We ran DFT-LDA on a neutral Zn vacancy (VZn) in CdZnSn₂As₄ [#82] (relative to the pure elements, supercell of 40 atoms) (remark: doubtful: it includes the strain energy of another functional's geometry) and found that its formation energy E_f is 2.18 eV.

When the NbSi (001) surface [#198] (7.5 Å thick) is calculated with WC, the density of electronic states g(E) within roughly 0.2 eV on either side of the Fermi level is 0.602 states/eV per atom.

When the pyrite-type PbO₂ (110) surface (7.6 Å thick) is calculated with GGA-PBEsol, the ⟨dNN⟩ is 2.129 Å, the separation of the film's two opposite outermost atomic planes is 7.263 Å and the shortest nearest-neighbor distance is 2.098 Å.

We ran r²SCAN on the ScTlGeBr₆ (112̄0) surface [#149] (10.5 Å thick) and found that its electron affinity χ is 3.73 eV.

When TiNbWAl [#99] is calculated with r²SCAN, the heat of formation is -0.25 eV/atom.

When NbWS₂Se₂ [#156] is calculated with r²SCAN+rVV10, the lattice constant a is 3.310 Å and the unit-cell edge length c is 25.43 Å.

When S substituting for Te (site 3 of 4) in Nb2MoSe2Te4 [P3m1] (1 in 16) is calculated with rVV10, the substitution energy is -1.41 eV.

We ran HSE on CsHgBiF₆ [#149] and found that its calculated Eg^dir is 4.961 eV.

We ran r²SCAN on the V₃Ru (110) surface [#225] (6.3 Å thick) and found that its work function is 4.76 eV.

We ran HSE on the NbNi₂Si₂ (100) surface [#139] (3.6 Å thick) (remark: doubtful: it includes the strain energy of another functional's geometry) and found that its surface energy γ is 2.46 J m⁻².

We ran HISS on a neutral Rh vacancy (VRh) in LaNiRhSn₂ [#129] (periodic cell with 30 atoms) and found that its density of electronic states g(E) within roughly 0.4 eV on either side of the Fermi level is 0.383 states/eV per atom.

We ran PET-MAD-S 1.6 (machine-learned potential) on RbAgHgSe₂ [#119] and found that its K0 is 25 GPa.

When W₃Mo₂S₅Se₅ [#8] is calculated with HISS, the calculated band gap Eg is 1.56 eV.

When Ir₄Rh₄Ni [#139] is calculated with HSE12s, the density of electronic states g(E) within roughly 0.2 eV on either side of the Fermi level is 0.871 states/eV per atom.

When Ge on the Si site (GeSi) in YCuSi [#47] (1 out of 8) is calculated with r²SCAN, the lattice constant a is 3.899 Å, the length of lattice vector b is 4.072 Å, the unit-cell edge length c is 7.072 Å, the average bond length at the dopant site (3 nearest neighbors) is 2.392 Å and the atomic volume change ΔΩ/Ω0 is 0.435 %.

We ran GGA-PBEsol on Ca₂PdRh₃Ge₂P₂ [#5] and found that its calculated band gap Eg is 0.00 eV.

We ran HSE on Mo2GaC [R3m] and found that its density of electronic states g(E) within roughly 0.4 eV on either side of the Fermi level is 0.392 states/eV per atom.

We ran HSE on neutral antisite Ti on the Ni sublattice (TiNi) in TiNi₂Al [#194] (relative to the pure elements, supercell of 32 atoms) (remark: doubtful: it includes the strain energy of another functional's geometry) and found that its formation energy E_f is 2.03 eV.

We ran GGA-PBEsol on Ti₅Co₇ [#164] (remark: without LO-TO splitting) and found that its highest optical phonon frequency at Γ is 378 cm^-1.

We ran GGA-PBEsol on Au on the Zn site (AuZn) in zinc blende ZnPo (1 out of 16) and found that its substitution energy is 0.92 eV.

We ran r²SCAN on a neutral Ti vacancy (VTi) (next to 1 C and 5 N) in Ti₄CrCN₄ [#12] (periodic cell with 30 atoms) (remark: not the ground state; doubtful: the average over energy may be far from the value at the Fermi level itself, and can even change the other way) and found that its density of electronic states g(E) within roughly 0.4 eV on either side of the Fermi level is 0.270 states/eV per atom.

We ran PET-OMAD-S (machine-learned potential) on MgNb₂Rh₃ [#123] and found that its K0 is 168 GPa.

When RbGaBr₆ [#1] is calculated with r²SCAN, the lattice constant a is 6.409 Å, the length of lattice vector b is 6.836 Å and the unit-cell edge length c is 7.435 Å.

We ran WC on YGa₄Al [#51] and found that its density of electronic states g(E) within roughly 0.4 eV on either side of the Fermi level is 0.359 states/eV per atom.